Calculated properties

[r2SCAN meta-GGA] orthorhombic Cd2GeAs4 (space group Pnma, No. 62), substitutional manganese impurity at the germanium site, 1 in 4 (remark: doubtful: the moment doesn't fit the electron count, so bands are partly filled on this k-mesh): net spin magnetisation per cell = 3.545 Bohr magnetons, largest local spin magnetic moment μ_spin = 3.845 Bohr magnetons
[r²SCAN+rVV10] monoclinic CrGaSe3 (space group P21/m, No. 11), nanosheet, 2 layers (remark: doubtful): CBM effective mass = 1.14 m0
[DFT (PBEsol)] CuF3, neutral F vacancy in a sheet, 32-atom cell (remark: doubtful): ionization energy = 8.91 eV
[SevenNet-0 (machine-learned potential)] trigonal ZrNi8Zn3 (space group P3m1, No. 156), neutral zirconium-on-nickel antisite defect (site 2 of 4), 36-atom cell, from the pure elements: formation energy E_f = -0.53 eV
[r2SCAN meta-GGA] triclinic Ga2Al5GeSb8 (space group P1, No. 1), close pair: minimum Ge–Ge separation = 4.388 Å
[r2SCAN meta-GGA] tetragonal Ba2SrHf2O7 (space group I4/mmm, No. 139), neutral hafnium monovacancy, 24-atom cell, from the pure elements: formation energy E_f = 17.28 eV
[r²SCAN-L] hexagonal Ti4AuInC2 (space group P-6m2, No. 187), substitutional aluminum impurity at the indium site, 1 in 4 (remark: doubtful: it includes the strain energy of another functional's geometry): substitutional energy = -0.09 eV
[r²SCAN+D3(BJ)] tetragonal CuGaAl (100) (space group P4/nmm, No. 129), 4.1 Å film: calculated energy band gap = 0.00 eV
[vdW-DF2] triclinic K2B2S7 (space group P-1, No. 2): calculated largest spacing between adjacent energy levels near the Fermi level = 2.643 eV, calculated E_LUMO − E_HOMO = 2.643 eV
[mTASK] monoclinic K2PbHfSe4 (space group P2/m, No. 10): calculated largest spacing between adjacent energy levels near the Fermi level = 1.561 eV, calculated E_LUMO − E_HOMO = 1.561 eV
[HISS+SOC] monoclinic lanthanum diselenide (001) (space group P21/c, No. 14), 4.2 Å film (remark: doubtful: it includes the strain energy of another functional's geometry): γ_surf = 0.44 J/m2
[HSEsol] FrRbO4 (space group C2/m): calculated energy band gap = 0.00 eV
[r2SCAN meta-GGA] orthorhombic Sr5Ca (space group Pmmn, No. 59), substitutional titanium impurity at the calcium site, 1 in 4: lattice parameter a = 5.917 Å, b-axis lattice constant = 12.57 Å, lattice constant c = 8.503 Å, ⟨d⟩ from the doped site to its 12 NNs = 4.085 Å, ΔV/V (per-atom volumes) = -3.785 %
[DFT (PBEsol)] Fe6Co3PtNi2 (space group Imm2), neutral Pt-on-Co antisite (site 3 of 3), 36-atom cell: DOS within ~0.4 eV of EF = 1.171 states/eV per atom, near-EF spin polarization = -18.71 %, net spin magnetisation per cell = 62.67 Bohr magnetons, largest local spin magnetic moment μ_spin = 2.599 Bohr magnetons
[DFT (PBEsol)] triclinic Y3Pt8Cu (space group P1, No. 1), neutral platinum monovacancy (site 4 of 4), 36-atom cell: average nearest-neighbor outward relaxation at the defect site = -0.056 Å, maximum host-atom displacement Δr_max = 0.254 Å
[TASK] Co2ZnAl3 (space group P4/mmm), (101) surface, 10.9 Å film: total magnetic moment per atom = 0.23 μB per atom
[r²SCAN+D3(BJ)] trigonal HfTiSe2Te2 (space group P-3m1, No. 164), neutral selenium-on-tellurium antisite defect, 54-atom cell: DOS within ~0.4 eV of EF = 0.437 states/eV per atom
[r2SCAN meta-GGA] orthorhombic platinum silicide, substitutional niobium impurity at the silicon site, 1 in 16: DOS within ~0.4 eV of EF = 0.268 states/eV per atom
[DFT (PBEsol)] monoclinic NbVAs2Te2 (space group C2/c, No. 15): DOS within ~0.4 eV of EF = 0.702 states/eV per atom, near-EF spin polarization = 31.57 %, largest local spin magnetic moment μ_spin = 1.070 Bohr magnetons, mixing enthalpy with respect to Immm NbAsTe and Immm VAsTe = 12.09 meV/atom
[r2SCAN meta-GGA] LaScP (space group I4/mmm), Zr substituting for Sc, 10% Zr: lattice parameter a = 4.233 Å, lattice constant c = 15.84 Å, ⟨d⟩ from the doped site to its 8 NNs = 2.878 Å, ΔV/V (per-atom volumes) = -0.124 %
[HISS] triclinic La2ScFeO6 (space group P-1, No. 2), neutral lanthanum monovacancy, 30-atom cell (remark: not the ground state): largest local spin magnetic moment μ_spin = 4.214 Bohr magnetons
[r2SCAN meta-GGA] tetragonal TiIr4Zn2Ga (space group P4/mmm, No. 123), substitutional molybdenum impurity at the titanium site, 1 in 4: lattice parameter a = 4.268 Å, lattice constant c = 6.094 Å, ⟨d⟩ from the doped site to its 8 NNs = 2.626 Å, ΔV/V (per-atom volumes) = 0.409 %
[DFT (PBEsol)] tetragonal UFe2P2 (space group P4/nmm, No. 129), substitutional manganese impurity at the iron site (4-fold site), 12.5% Mn: lattice parameter a = 3.878 Å, lattice constant c = 8.758 Å, ⟨d⟩ from the doped site to its 4 NNs = 2.261 Å, ΔV/V (per-atom volumes) = 0.210 %
[DFT (PBEsol)] Ag2CuSnS4 (space group I-4), Bi substituting for Sn, 1 in 4: substitutional energy = 1.01 eV